According to optB86b-vdW, SrHF in P4$_{2}$/mmc has a magnetization M of 0.00 μB per atom.

At the DFT-PBEsol level, MgTlBiH in P4/nmm shows a magnetization M of 0.00 μB per atom.

According to DFT-PBEsol, NbFeB3 in Cmcm has a magnetization M of 0.00 μB per atom.

At the DFT (r2SCAN) level, Li$_{2}$Ti$_{2}$CO$_{2}$ in R$\bar{3}$m shows a magnetization M of 0.00 μB per atom.

According to DFT (r2SCAN), CuIn in P2$_{1}$3 has a magnetization M of 0.00 μB per atom.

At the hybrid DFT (HSE06) level, LiHg2TaF8 in C2/c shows a magnetization M of 0.00 μB per atom.

At the DFT (r2SCAN) level, SrMg5Sn3 in Cmcm shows a magnetization M of 0.00 μB per atom.

According to DFT (r2SCAN), W$_{2}$ReB$_{2}$C$_{2}$ in P6$_{3}$mc has a magnetization M of 0.00 μB per atom.

According to DFT (r2SCAN), TaBi$_{2}$ in C2/m has a magnetization M of 0.00 μB per atom.

At the DFT (r2SCAN) level, epsilon-FeSi-type NiSi shows a magnetization M of 0.00 μB per atom.

According to optB86b-vdW, SnBrF in Cmcm has a magnetization M of 0.00 μB per atom.

According to DFT (r2SCAN), LiMgSb in P4/nmm has a magnetization M of 0.00 μB per atom.

According to r2SCAN+rVV10, Rb$_{2}$(IO$_{3}$)(NO$_{3}$) in Cm has a magnetization M of 0.00 μB per atom.

At the r2SCAN+rVV10 level, Pb2(CO3)F2 in C2 shows a magnetization M of 0.00 μB per atom.

According to DFT (r2SCAN), LaNiAl$_{4}$Ge$_{2}$ in R$\bar{3}$m has a magnetization M of 0.00 μB per atom.

At the DFT (r2SCAN) level, Li$_{2}$HgSiTe$_{4}$ in I$\bar{4}$2m shows a magnetization M of 0.00 μB per atom.

According to DFT (r2SCAN), LiTh$_{2}$AlSi$_{2}$ in P$\bar{6}$m2 has a magnetization M of 0.00 μB per atom.

At the DFT (r2SCAN) level, NbCuB$_{4}$ in P6/mmm shows a magnetization M of 0.00 μB per atom.

At the DFT (r2SCAN) level, NbBeZnB$_{2}$ in I$\bar{4}$m2 shows a magnetization M of 0.00 μB per atom.

According to DFT (r2SCAN), Ti$_{2}$Ge$_{2}$SbTe in Pmma has a magnetization M of 0.00 μB per atom.

According to DFT (r2SCAN), CaGa$_{2}$Al$_{2}$ in I4/mmm has a magnetization M of 0.00 μB per atom.

According to DFT (r2SCAN), Na$_{2}$Mg(CO$_{3}$)$_{2}$ in P$\bar{3}$ has a magnetization M of 0.00 μB per atom.

At the DFT (r2SCAN) level, KSr$_{2}$Rh in P$\bar{3}$m1 shows a magnetization M of 0.00 μB per atom.

At the DFT (r2SCAN) level, Ni$_{4}$P in P$\bar{4}$2$_{1}$c shows a magnetization M of 0.00 μB per atom.

At the DFT (r2SCAN) level, NaNbSiO$_{5}$ in Cc shows a magnetization M of 0.00 μB per atom.

At the DFT-PBE level, MgSbAsO$_{6}$ in P312 shows a magnetization M of 0.00 μB per atom.

According to DFT (r2SCAN), Th2GeON in I-4m2 has a magnetization M of 0.00 μB per atom.

According to r2SCAN+rVV10, NaTl2BiCl6 in Fm-3m has a magnetization M of 0.00 μB per atom.

According to r2SCAN+rVV10, Na$_{2}$TiO$_{3}$ in P2$_{1}$/c has a magnetization M of 0.00 μB per atom.

At the DFT (r2SCAN) level, RuCuBe$_{2}$ in P4/mmm shows a magnetization M of 0.00 μB per atom.

At the r2SCAN+rVV10 level, CaZn in Cmcm shows a magnetization M of 0.00 μB per atom.

According to DFT-PBEsol, KPt$_{2}$B$_{2}$ in I4/mmm has a magnetization M of 0.00 μB per atom.